r2SCAN+rVV10 gives restructured pre-fluorinated m-HfO2(-111) carrying F, after O-to-F exchange of 4.6 O nm⁻² at 2 F per O removed (surface unit cell of 1.31 nm²) (remark: a rebuilt layer, which a real surface needn't reach; from a provisional projection) an average ICOHP of intact back bonds to F and O before modification, for surface Hf that bonds to 1 added F of -4.30 eV and an ICOHP_avg of unbroken back bonds to F and O (modified surface, surface Hf bonded to 1 added F) of -4.40 eV.

r2SCAN+rVV10 predicts that restructured pre-fluorinated rutile TiO2(110) carrying terminal and bridge-bonded F, following adsorption of 1.7 HF molecules per nm² (surface unit cell of 1.15 nm²) (remark: a rebuilt layer, which a real surface needn't reach; from a provisional projection; sensitive to the slab's thickness) has an average ICOHP of intact back bonds to F and O before modification, for surface Ti that bonds to 1 added F of -3.68 eV and an ICOHP_avg of unbroken back bonds to F and O (modified surface, surface Ti bonded to 1 added F) of -4.41 eV.

r2SCAN+rVV10 predicts that fluorinated wurtzite ZnO(0001) (5.6 bridging F/nm²) after adsorption of 1.8 HF/nm² (surface unit cell of 1.08 nm²) (remark: a rebuilt layer, which a real surface needn't reach; from a provisional projection; the polar slab has an unscreened field) has an average ICOHP of intact back bonds to F and O before modification, for surface Zn that bonds to 1 added F of -1.82 eV and an ICOHP_avg of unbroken back bonds to F and O (modified surface, surface Zn bonded to 1 added F) of -1.74 eV.